DFT results

Formula, Symmetry, Theory, Remark, Result
diplatinum silicide, "I4/mmm, no. 139", PBEsol on rescaled r2SCAN geometries, not checked against measurements, bulk ballistic G/A along [1-10] (T = 300 K) 0.541 ×10¹⁵ S/m²
OsAl, Pm-3m, r²SCAN, not checked against measurements, bulk ballistic G/A along [110] (T = 300 K) 1.36 ×10¹⁵ S/m²
tantalum heminitride, "P-3m1, no. 164", RPBE on rescaled r2SCAN geometries, not checked against measurements, bulk ballistic G/A along [11-20] (T = 300 K) 0.679 ×10¹⁵ S/m²